r²SCAN with HSE06 band edges gives Mg vacancy in Mg3HgO4 (Cmmm) (site 4f at 0.25 0.25 0.5) (remark: further charges may be stable) a double acceptor level (-1/-2) above Ev of 0.67 eV and a double acceptor level (-1/-2) below Ec of 1.48 eV.

r²SCAN with HSE06 band edges predicts that Pb on the Bi site in Bi2CaO4 (C2/c) (crystallographic site 8f, atomic coordinates (0.08, 0.26, 0.99)) has an acceptor ionization energy (0/-1) of 1.00 eV and an acceptor level (0/-1) below Ec of 2.67 eV.

DD-RSH-CAM gives Mg on the Ga site in wolframite-type TaGaO4 a donor level (+1/0) above Ev of 1.61 eV, a donor ionization energy (+1/0) of 4.74 eV, an acceptor ionization energy (0/-1) of 1.71 eV and an acceptor level (0/-1) below Ec of 4.64 eV.

r²SCAN with HSE06 band edges gives a Mg vacancy in MgCaSe2 (R-3m) a double acceptor level (-1/-2) above Ev of 0.57 eV and a double acceptor level (-1/-2) below Ec of 2.79 eV.